GaNaH3 in P21/c by DFT (r2SCAN) → reaction energy for H2 evolution 0.19 eV per molecule, weight fraction released as H2 in the first step 1.05 %
MgY3H4 in P4/mmm by DFT (r2SCAN) (remark: the crystal is unstable) → reaction energy for H2 evolution 2.34 eV per molecule
AlLaH6 in R-3m by DFT (r2SCAN) → reaction energy for H2 evolution 0.46 eV per molecule, weight fraction released as H2 in the first step 1.76 %